DFT results

Crystal; Symmetry; Case; Theory; Remark; Result; lab value
Ti4Ru4C3N; I4mm; -; vdW-DF-cx; -; electronic density of states near the Fermi level (within about 0.4 eV) 0.547 states/eV per atom; -
SrCaS4; P2/c; -; DFT (PBEsol); -; "softest optical mode frequency at q = 0 (negative if unstable) 44.29 cm⁻¹; ε∞ (isotropic average) 6.165; directionally averaged long-wavelength refractive index 2.483"; -
Hf2TaIrO8; Cmm2; -; r2SCAN meta-GGA; -; "harmonic mean of the directional hole effective masses 1.845 m_e; arithmetic mean of the Voigt and Reuss shear moduli 91.56 GPa; Hill Young's modulus EH 244.7 GPa; isotropic Poisson ratio (VRH) 0.337; longitudinal wave speed cL in a polycrystal 6.113 km/s"; -
Ba3SrSn2S8; C2; -; DFT (PBEsol); -; "longitudinal wave speed cL in a polycrystal 3.606 km/s; S-wave velocity of the polycrystalline material 1.977 km/s; ΘD (elastic) 214.9 K"; -
Sr2RuBO6; Fm-3m; -; r2SCAN meta-GGA; "not the ground state; without LO-TO splitting"; highest Γ-point phonon frequency 754 cm⁻¹; -
Y6AlSnC2; Fm-3m; -; r2SCAN+SOC; -; ΔHf -0.7 eV/atom; -
TaRh4Al5; P4/mmm; -; mBEEF; -; electronic density of states near the Fermi level (within about 0.2 eV) 0.296 states/eV per atom; -
chalcopyrite AgAlSe2; I-42d; -; MACE-MPA-0 (machine-learned potential); -; ΔHf -0.6 eV/atom; -
Ga2AlPAs2; Cm; -; DFT (PBEsol); -; volume per atom 22 Å3/atom; -
α-PbO2-type SnO2; Pbcn; +1.6% biaxial strain in the (001) plane; DFT (PBEsol); without LO-TO splitting; highest Γ-point phonon frequency 691 cm⁻¹; unstrained SnO2 (rutile, P42/mnm): highest zone-centre phonon = 777 cm⁻¹ (single crystal, B2g mode)
Be2SnGeP4; I-4; -; PET-OMAD-S (machine-learned potential); -; ΔHf -0.2 eV/atom; -
delta-gallium(III) oxide; -; -; DFT (PBEsol); -; calculated bandgap 2.5 eV; Ga2O3 (β, C2/m): band gap = 4.8 eV (298 K)